First-principles data

When an O atom (bonded to 2 Ga and 1 Zn; 2.92 Å from the defect) at an O vacancy with one H 2.9 Å away (charge -1; as H on metal; the missing O was bonded to 3 Ga; the metals nearest to the vacant site are Ga at 1.6 Å, Ga at 1.6 Å, Ga at 2.1 Å, Ga at 3.4 Å and Ga at 3.4 Å) in amorphous gallium-zinc oxide (5:1 Ga:Zn) is calculated with r2SCAN (remark: not checked against measurements; a learned potential made the glass; metals trap two of the electrons; without the cell's charged background, about 0.2 eV higher per unit of positive charge; with the core hole its sign may differ), the initial-state O 1s core-level binding energy shift relative to the O average in the defect-free film is -0.17 eV and the ΔEB(O 1s, initial state) with respect to the same site in the defect-free cell is -0.34 eV.